Computed values

When HgZn$_{3}$SeTe$_{3}$ (Pmm2) (applied [100]–[010] shear of +3.38%) is calculated with LDA, the elastic strain energy is 1.444 meV/atom and the shear stress is 0.501 GPa.

We ran r²SCAN on Ti$_{6}$ZnSi (Pm-3) and found that its DOS within ~0.2 eV of E$_{F}$ is 1.052 states/eV per atom.